1. Ti8Ni3Ag in No. 123: r2SCAN meta-GGA Ti 3d orbital occupancy per atom 3.0, centre of gravity of the occupied Ti 3d states with respect to the Fermi energy -1.53 eV, Ni 3d orbital occupancy per atom 8.8, centre of gravity of the occupied Ni 3d states with respect to the Fermi energy -2.55 eV, Ag 4d orbital occupancy per atom 9.7, centre of gravity of the occupied Ag 4d states with respect to the Fermi energy -5.38 eV